With PBEsol on HSE06 geometries, we obtain for Y on Al's site next to a vacancy of Al in α-Al2O3 (space group R-3c) (charge 0, spin 1/2, about C1 symmetry, nucleus: Al with 6 O at 1.86 to 1.97 Å, part of the defect, 3.64 Å from the atom with the most spin) (remark: a lower, rearranged state exists; the isotropic part lacks core polarization) a ²⁷Al Fermi contact coupling A<sub>iso</sub> of -1.09 MHz and an axial part b of the aluminum-27 hyperfine interaction (A∥ = A<sub>iso</sub> + 2b) of 0.28 MHz.
Calculations on a defect pair of a gallium-for-aluminum substitution and a nitrogen monovacancy in aluminum nitride (charge 0, spin 1/2, about C1 symmetry, nucleus: Al with 3 N at 1.87 to 1.90 Å, 3.13 Å from the atom with the most spin) with r2SCAN on HSE06 geometries (remark: the isotropic part lacks core polarization) yield a ²⁷Al Fermi contact coupling A<sub>iso</sub> of 141 MHz and an axial part b of the aluminum-27 hyperfine interaction (A∥ = A<sub>iso</sub> + 2b) of 12.5 MHz.